Computed values

At the ωB97M-V//ωB97X-D3(BJ) level, the gas-phase dissociation PtI2⁻ → PtI + I⁻ (remark: not checked against measurements; unsure, as CCSD(T) disagrees) shows a dissociation energy at 0 K of 2.99 eV.
At the ωB97M-V//ωB97X-D3(BJ) level, the gas-phase dissociation Al(tBu)3⁺ → Al(tBu)2⁺ + tBu (remark: not checked against measurements) shows a dissociation energy at 0 K of 1.20 eV.
According to ωB97M-V//ωB97X-D3(BJ), the gas-phase dissociation SnMe(OH)3⁻ → Sn(OH)3⁻ + CH3 (remark: not checked against measurements) has a dissociation energy at 0 K of 0.37 eV.
According to ωB97M-V//ωB97X-D3(BJ), CH$_3$Cl⁺ → H⁺ + CH$_2$Cl in the gas phase (remark: not checked against measurements) has a dissociation energy at 0 K of 6.54 eV.
At the ωB97M-V//ωB97X-D3(BJ) level, the gas-phase dissociation GeCl2(NMe3)⁻ (in loosely held pieces) → GeCl(NMe3)⁻ (as loosely held pieces) + Cl (remark: not checked against measurements) shows a dissociation energy at 0 K of 4.28 eV.
At the ωB97M-V//ωB97X-D3(BJ) level, PdF$_2$⁺ → F⁺ + PdF in the gas phase (remark: not checked against measurements; a ground state's spin is unsure) shows a dissociation energy at 0 K of 8.73 eV.
According to ωB97M-V//ωB97X-D3(BJ), the gas-phase dissociation CF3OCF=CF2⁻ → CF3OCFCF + F⁻ (parent molecule: perfluoro(methyl vinyl ether)) (remark: not checked against measurements) has a dissociation energy at 0 K of 2.50 eV.
At the ωB97M-V//ωB97X-D3(BJ) level, the gas-phase dissociation CoCp(CNMe)⁻ → CoCp + CNMe⁻ (as loosely held pieces) (CNMe: methyl isocyanide) (remark: not checked against measurements; far from the other functionals; spin-contaminated) shows a dissociation energy at 0 K of 2.52 eV.
According to ωB97M-V//ωB97X-D3(BJ), the gas-phase dissociation LuMe3⁺ → LuMe2⁺ + CH3 (remark: not checked against measurements) has a dissociation energy at 0 K of 0.78 eV.
According to ωB97M-V//ωB97X-D3(BJ), Mo(CO)4(N2)⁺ → CO⁺ + Mo(CO)3(N2) (gas phase) (remark: not checked against measurements; far from the other functionals) has a dissociation energy at 0 K of 8.04 eV.
At the ωB97M-V//ωB97X-D3(BJ) level, the gas-phase dissociation In(OiPr)⁻ → In⁻ + OiPr (remark: not checked against measurements; an atom's spin-orbit lowering may be too small) shows a dissociation energy at 0 K of 3.38 eV.
At the ωB97M-V//ωB97X-D3(BJ) level, the gas-phase dissociation ScCl2(OiPr)⁻ → ScCl2⁻ + OiPr (remark: not checked against measurements) shows a dissociation energy at 0 K of 4.74 eV.